First-principles data

At the r2SCAN+D4 level, Na6OS2 [#164] shows a static relative permittivity of 17.8.

At the PBEsol+D3(BJ) level, Be3CdSeTe3 [#38] shows a static relative permittivity of 9.2.

At the r2SCAN meta-GGA level, Na6Al2As3P [Cm] shows a static relative permittivity of 15.4.

According to r2SCAN meta-GGA, the magnesium mercury zinc telluride Mg2HgZnTe4 [#25] has a static relative permittivity of 11.0.

According to r2SCAN meta-GGA, In2SSeTe [#9] has a static relative permittivity of 8.4.

At the r2SCAN meta-GGA level, Cd2S5SeZn4 [#1] (+3% [001] uniaxial strain) shows a static relative permittivity of 9.2.

According to DFT (PBEsol), Cu3Sc2AlO6 [C2/m] has a static relative permittivity of 12.5.

At the r2SCAN meta-GGA level, S3SeZn4 [#115] shows a static relative permittivity of 8.8.

According to r2SCAN+D3(BJ), scheelite-type scandium orthovanadate [#88] has a static relative permittivity of 21.2.

At the DFT (PBEsol) level, AlC2CsO6 [#148] shows a static relative permittivity of 6.6.

At the r2SCAN meta-GGA level, LuHOSe [P21/m] shows a static relative permittivity of 12.8.

At the DFT (PBEsol) level, GaAlB3N5 [R3m] (-0.75% biaxial strain in the (0001) plane) shows a static relative permittivity of 9.5.